{"formula": "amorphous InGaZnO4 (a-InGaZnO4)", "case": "O atom (bonded to 1 In, 1 Ga and 1 Zn; 3.18 Å from the defect) at interstitial H (charge -1; as H on metal; nearest metals Zn at 1.6 Å, In at 1.9 Å, Zn at 2.6 Å, Ga at 3.0 Å and In at 3.3 Å)", "xc": "HSE06 on r2SCAN geometries", "remark": "such values missed their lab check; a learned potential made the glass; usually not the lowest form at this charge", "quadrupole coupling C_Q of ¹⁷O [MHz]": 5.26}
{"formula": "non-crystalline Ga-Zn oxide of metal composition Ga:Zn = 1:2", "case": "O atom (bonded to 1 Ga and 3 Zn at 1.89 to 2.02 Å), pristine, quenched model 1", "xc": "LAK on r2SCAN geometries", "remark": "such values missed their lab check; a learned potential made the glass", "quadrupole coupling C_Q of ¹⁷O [MHz]": 2.84}
{"formula": "amorphous InGaZnO_x (In/Ga/Zn molar ratio 2/1/1)", "case": "O atom (bonded to 3 In and 1 Zn at 1.93 to 2.49 Å), pristine, quenched model 2", "xc": "HSE06 on r2SCAN geometries", "remark": "such values missed their lab check; a learned potential made the glass", "quadrupole coupling C_Q of ¹⁷O [MHz]": 1.83}
{"formula": "non-crystalline Ga-Zn oxide of metal composition Ga:Zn = 1:1", "case": "O atom (bonded to 4 Zn at 1.96 to 2.09 Å), pristine, quenched model 2", "xc": "r2SCAN with semicore states", "remark": "such values missed their lab check; a learned potential made the glass", "quadrupole coupling C_Q of ¹⁷O [MHz]": 0.97}
{"formula": "non-crystalline In-Ga oxide of metal composition In:Ga = 3:1", "case": "O atom (bonded to 3 In and 1 Ga; to 4 In without the defect; 3.76 Å from the defect) at an O vacancy (charge +2; the missing O was bonded to 3 In and 1 Ga; nearest metals Ga at 1.9 Å, In at 2.3 Å, In at 2.5 Å, In at 2.5 Å and In at 3.4 Å)", "xc": "r2SCAN", "remark": "such values missed their lab check; a learned potential made the glass; includes a lasting rearrangement of the glass", "quadrupole coupling C_Q of ¹⁷O [MHz]": 3.59, "field-gradient asymmetry η": 0.48}
{"formula": "amorphous InGaZnO_x (In/Ga/Zn molar ratio 3/1/1)", "case": "O atom (bonded to 2 In and 2 Zn; 3.89 Å from the defect) at an O vacancy (charge +2; the missing O was bonded to 3 In; nearest metals In at 2.1 Å, In at 2.2 Å, In at 2.3 Å, In at 3.2 Å and In at 3.3 Å)", "xc": "LAK on r2SCAN geometries", "remark": "such values missed their lab check; a learned potential made the glass", "quadrupole coupling C_Q of ¹⁷O [MHz]": 2.47}
{"formula": "amorphous In-Ga-Zn oxide (In:Ga:Zn = 2:1:3)", "case": "O atom (bonded to 4 In; 3.50 Å from the defect) at interstitial H (charge -1; as a hydroxyl; nearest metals Zn at 2.4 Å, Ga at 2.5 Å, In at 2.7 Å, In at 2.7 Å and In at 2.7 Å)", "xc": "r2SCAN", "remark": "such values missed their lab check; a learned potential made the glass; metals trap two of the electrons, and in HSE06 such forms are almost never as stable as charge +1; includes a lasting rearrangement of the glass", "quadrupole coupling C_Q of ¹⁷O [MHz]": 2.60, "field-gradient asymmetry η": 0.82}
{"formula": "amorphous In-Ga-Zn oxide (In:Ga:Zn = 4:2:3)", "case": "O atom (bonded to 1 In, 1 Ga and 2 Zn at 1.97 to 2.15 Å), defect-free, quenched sample 2", "xc": "r2SCAN", "remark": "such values missed their lab check; a learned potential made the glass", "quadrupole coupling C_Q of ¹⁷O [MHz]": 3.93, "field-gradient asymmetry η": 0.56}
{"formula": "amorphous InGaZnO_x (In/Ga/Zn molar ratio 2/2/1)", "case": "O atom (bonded to 2 In and 1 Zn at 1.97 to 2.15 Å), pristine, quenched model 5", "xc": "r2SCAN", "remark": "such values missed their lab check; a learned potential made the glass", "quadrupole coupling C_Q of ¹⁷O [MHz]": 5.69, "field-gradient asymmetry η": 0.42}
{"formula": "amorphous In-Zn oxide (In:Zn = 2:1)", "case": "O atom (bonded to 3 In and 1 Zn; 2.88 Å from the defect) at an O vacancy holding one H (charge +1; as H on metal; the missing O was bonded to 3 In; nearest metals In at 2.0 Å, In at 2.1 Å, In at 2.8 Å, In at 3.3 Å and In at 3.7 Å)", "xc": "HSE06 on r2SCAN geometries", "remark": "such values missed their lab check; a learned potential made the glass", "quadrupole coupling C_Q of ¹⁷O [MHz]": -2.02}
{"formula": "amorphous InGaZnO_x (In/Ga/Zn molar ratio 4/1/1)", "case": "O atom (bonded to 1 In and 2 Ga at 1.87 to 2.05 Å), pristine, quenched model 3", "xc": "HSE06 on r2SCAN geometries", "remark": "such values missed their lab check; a learned potential made the glass", "quadrupole coupling C_Q of ¹⁷O [MHz]": 4.96}
{"formula": "amorphous In-Ga-Zn oxide (In:Ga:Zn = 1:3:2)", "case": "O atom (bonded to 2 In, 1 Ga and 1 Zn; 3.31 Å from the defect) at interstitial H (charge -1; as a hydroxyl; nearest metals Ga at 2.4 Å, Ga at 2.4 Å, In at 2.6 Å, In at 2.6 Å and Ga at 3.0 Å)", "xc": "r2SCAN", "remark": "such values missed their lab check; a learned potential made the glass; it may ionize in a larger cell; metals trap two of the electrons, and in HSE06 such forms are almost never as stable as charge +1", "quadrupole coupling C_Q of ¹⁷O [MHz]": 4.02, "field-gradient asymmetry η": 0.12}
{"formula": "amorphous InGaZnO_x (In/Ga/Zn molar ratio 1/2/1)", "case": "O atom (bonded to 1 In, 2 Ga and 1 Zn; 2.86 Å from the defect) at interstitial H (charge -1; as a hydroxyl; nearest metals Ga at 2.5 Å, Ga at 2.6 Å, Zn at 2.6 Å, In at 2.8 Å and Ga at 2.8 Å)", "xc": "HSE06 on r2SCAN geometries", "remark": "such values missed their lab check; a learned potential made the glass; it may ionize in a larger cell; metals trap two of the electrons, and in HSE06 such forms are almost never as stable as charge +1", "quadrupole coupling C_Q of ¹⁷O [MHz]": 1.74}
{"formula": "amorphous InGaZnO_x (In/Ga/Zn molar ratio 3/1/2)", "case": "O atom (bonded to 4 In at 2.08 to 2.63 Å), pristine, quenched model 6", "xc": "r2SCAN", "remark": "such values missed their lab check; a learned potential made the glass", "quadrupole coupling C_Q of ¹⁷O [MHz]": -2.64, "field-gradient asymmetry η": 0.73}
{"formula": "amorphous InGaZnO_x (In/Ga/Zn molar ratio 2/1/2)", "case": "O atom (bonded to 3 In; to 2 In and 1 Zn without the defect; 3.53 Å from the defect) at an O vacancy (charge +2; the missing O was bonded to 1 In and 3 Zn; nearest metals Zn at 1.8 Å, Zn at 2.7 Å, In at 3.1 Å, Zn at 3.5 Å and Ga at 3.6 Å)", "xc": "r2SCAN", "remark": "such values missed their lab check; a learned potential made the glass; includes a lasting rearrangement of the glass; the sign means little, as η is near 1", "quadrupole coupling C_Q of ¹⁷O [MHz]": -4.65, "field-gradient asymmetry η": 0.97}
{"formula": "amorphous In-Ga-Zn oxide (In:Ga:Zn = 5:1:3)", "case": "O atom (bonded to 2 In and 1 Zn; 1.66 Å from the defect) at interstitial H (charge -1; as a hydroxyl; nearest metals Zn at 2.7 Å, In at 2.8 Å, In at 2.8 Å, In at 2.8 Å and Zn at 2.9 Å)", "xc": "HSE06 on r2SCAN geometries", "remark": "such values missed their lab check; a learned potential made the glass; it may ionize in a larger cell; metals trap two of the electrons, and in HSE06 such forms are almost never as stable as charge +1; includes a lasting rearrangement of the glass", "quadrupole coupling C_Q of ¹⁷O [MHz]": -4.15}
{"formula": "amorphous InGaZnO_x (In/Ga/Zn molar ratio 3/2/1)", "case": "O atom (bonded to 1 In and 2 Ga; 3.49 Å from the defect) at interstitial H (charge +1; as a hydroxyl; nearest metals Zn at 2.4 Å, Ga at 2.5 Å, In at 2.6 Å, In at 2.9 Å and Ga at 3.0 Å)", "xc": "LAK on r2SCAN geometries", "remark": "such values missed their lab check; a learned potential made the glass", "quadrupole coupling C_Q of ¹⁷O [MHz]": 4.24}
{"formula": "amorphous In-Zn oxide (In:Zn = 1:3)", "case": "O atom (bonded to 1 In and 3 Zn; 3.37 Å from the defect) at an O vacancy (charge +2; the missing O was bonded to 3 In and 1 Zn; nearest metals In at 2.0 Å, In at 2.2 Å, In at 2.6 Å, Zn at 2.8 Å and Zn at 2.9 Å)", "xc": "HSE06 on r2SCAN geometries", "remark": "such values missed their lab check; a learned potential made the glass; includes a lasting rearrangement of the glass; the sign means little, as η is near 1", "quadrupole coupling C_Q of ¹⁷O [MHz]": -4.00}
{"formula": "amorphous In-Zn oxide (In:Zn = 1:1)", "case": "O atom (bonded to 1 In and 3 Zn at 1.95 to 2.36 Å), defect-free, quenched sample 1", "xc": "r2SCAN", "remark": "such values missed their lab check; a learned potential made the glass", "quadrupole coupling C_Q of ¹⁷O [MHz]": -1.49, "field-gradient asymmetry η": 0.44}
{"formula": "amorphous InGaZnO_x (In/Ga/Zn molar ratio 1/1/4)", "case": "O atom (bonded to 1 In and 3 Zn; 3.55 Å from the defect) at interstitial H (charge +1; as a hydroxyl; nearest metals Zn at 2.4 Å, Zn at 2.4 Å, Zn at 2.5 Å, Zn at 2.7 Å and Zn at 2.8 Å)", "xc": "r2SCAN", "remark": "such values missed their lab check; a learned potential made the glass", "quadrupole coupling C_Q of ¹⁷O [MHz]": -2.05, "field-gradient asymmetry η": 0.19}
{"formula": "amorphous InGaZnO_x (In/Ga/Zn molar ratio 1/4/1)", "case": "O atom (bonded to 2 Ga and 1 Zn; 3.81 Å from the defect) at interstitial H (charge -1; as H on metal; nearest metals Ga at 1.5 Å, Zn at 1.7 Å, Ga at 2.9 Å, Ga at 3.3 Å and Ga at 3.4 Å)", "xc": "r2SCAN", "remark": "such values missed their lab check; a learned potential made the glass; usually not the lowest form at this charge", "quadrupole coupling C_Q of ¹⁷O [MHz]": 5.06, "field-gradient asymmetry η": 0.54}
{"formula": "amorphous InGaZnO_x (In/Ga/Zn molar ratio 10/1/1)", "case": "O atom (bonded to 3 In; 3.53 Å from the defect) at an O vacancy holding one H (charge -1; as H on metal; the missing O was bonded to 3 In; nearest metals Ga at 1.6 Å, In at 2.1 Å, In at 2.1 Å, In at 2.2 Å and In at 3.9 Å)", "xc": "r2SCAN", "remark": "such values missed their lab check; a learned potential made the glass; it may ionize in a larger cell; metals trap two of the electrons, and in HSE06 such forms are almost never as stable as charge +1", "quadrupole coupling C_Q of ¹⁷O [MHz]": -4.46, "field-gradient asymmetry η": 0.88}
{"formula": "amorphous Ga2O3 (a-Ga2O3)", "case": "O atom (bonded to 3 Ga; 3.73 Å from the defect) at an O vacancy (charge +2; the missing O was bonded to 3 Ga; nearest metals Ga at 1.9 Å, Ga at 2.1 Å, Ga at 2.3 Å, Ga at 3.0 Å and Ga at 3.1 Å)", "xc": "HSE06 on r2SCAN geometries", "remark": "such values missed their lab check; a learned potential made the glass; includes a lasting rearrangement of the glass", "quadrupole coupling C_Q of ¹⁷O [MHz]": 5.22}
{"formula": "amorphous In-Ga-Zn oxide (In:Ga:Zn = 5:1:6)", "case": "O atom (bonded to 2 In, 1 Ga and 1 Zn; 3.32 Å from the defect) at an O vacancy (charge +2; the missing O was bonded to 4 In; nearest metals In at 1.8 Å, In at 2.2 Å, In at 2.2 Å, In at 2.8 Å and In at 3.6 Å)", "xc": "LAK on r2SCAN geometries", "remark": "such values missed their lab check; a learned potential made the glass; includes a lasting rearrangement of the glass", "quadrupole coupling C_Q of ¹⁷O [MHz]": -3.20}